Computed values

Crystal	Space group	Case	Theory	Lowest optical phonon at the zone centre (negative if imaginary) [cm⁻¹]
Pt4Mg3In5	P-43m	-	DFT-PBEsol	76.25
Ba2Cu	I4/mmm	-	DFT-PBEsol	53.77
BeZnSe2	R-3m	-	SevenNet-l3i5 (machine-learned potential)	-161.3
LiB	P63/mmc	on the lattice of IrB	DFT-PBEsol	-409.4